Calculated properties

PET-OMat-S (machine-learned potential) run on HfTaNbC3 (space group I4mm) finished: elastic tensor component C44 = 149.3 GPa, Poisson's ratio (Voigt–Reuss–Hill average) = 0.233, polycrystalline longitudinal sound velocity = 6.659 km/s, transverse wave speed cT in a polycrystalline solid = 3.928 km/s, θD^el = 571.0 K
GGA-PBEsol run on ordered HgSe0.8Te0.2 (space group I-4m2) (remark: doubtful) finished: elastic tensor component C44 = 20.37 GPa, Poisson's ratio (Voigt–Reuss–Hill average) = 0.373, polycrystalline longitudinal sound velocity = 2.909 km/s, transverse wave speed cT in a polycrystalline solid = 1.311 km/s, θD^el = 141.5 K
MACE-MPA-0+D3(BJ) (machine-learned potential) run on ScYO3 (space group R32) finished: elastic tensor component C44 = 71.64 GPa, Poisson's ratio (Voigt–Reuss–Hill average) = 0.300, polycrystalline longitudinal sound velocity = 7.375 km/s, transverse wave speed cT in a polycrystalline solid = 3.939 km/s, θD^el = 554.7 K
PET-MAD-S 1.6 (machine-learned potential) run on YScAlN3 (space group P3m1) finished: elastic tensor component C44 = 129.3 GPa